| compound | case | method | lattice parameter a [Å] | unit-cell parameter c [Å] | average bond length at the dopant site (4 nearest neighbors) [Å] | atomic volume change ΔΩ/Ω0 [%] |
|---|---|---|---|---|---|---|
| tetragonal PdS | Na dopant on a Pd site (Na_Pd) (site 1 of 3), 6.25% Na | r²SCAN | 6.519 | 6.625 | 2.636 | 1.150 |